DFT results

r²SCAN predicts that an In atom (bonded to 5 O and 1 H; to 5 O without the defect; 2.08 Å from the defect) at an O vacancy holding two H (charge 0; as two H on metals; the missing O was bonded to 2 Ga and 1 Zn; nearest metals Ga at 1.6 Å, Ga at 2.1 Å, Zn at 2.1 Å, Ga at 3.2 Å and In at 3.5 Å) in a-In–Ga–Zn–O with cation ratio In:Ga:Zn = 10:1:1 (remark: not checked against measurements; a learned potential made the glass; includes a lasting rearrangement of the glass; with the core hole its sign may differ) has an initial-state In 1s core-level binding energy shift relative to the In average in the defect-free film of 0.00 eV and an In 1s binding energy shift in the initial-state approximation, relative to the same atom without the defect of -0.03 eV.
r²SCAN predicts that an In atom (bonded to 5 O; 3.80 Å from the defect) at interstitial H (charge +1; as a hydroxyl; nearest metals In at 2.5 Å, In at 2.7 Å, In at 2.9 Å, In at 3.0 Å and In at 3.1 Å) in amorphous In-Ga oxide (In:Ga = 3:1) (remark: not checked against measurements; a learned potential made the glass; without the cell's charged background, about 0.2 eV higher per unit of positive charge; with the core hole its sign may differ) has an initial-state In 1s core-level binding energy shift relative to the In average in the defect-free film of 0.18 eV and an In 1s binding energy shift in the initial-state approximation, relative to the same atom without the defect of 0.15 eV.
r²SCAN predicts that an In atom (bonded to 5 O; to 6 O without the defect; 2.25 Å from the defect) at an O vacancy (charge +2; the missing O was bonded to 4 In and 1 Zn; nearest metals In at 2.3 Å, In at 2.3 Å, Zn at 2.4 Å, In at 2.4 Å and In at 2.5 Å) in amorphous In-Zn-O with In:Zn = 2:1 (remark: not checked against measurements; a learned potential made the glass; without the cell's charged background, about 0.2 eV higher per unit of positive charge; with the core hole its sign may differ) has an initial-state In 1s core-level binding energy shift relative to the In average in the defect-free film of 0.04 eV and an In 1s binding energy shift in the initial-state approximation, relative to the same atom without the defect of 0.39 eV.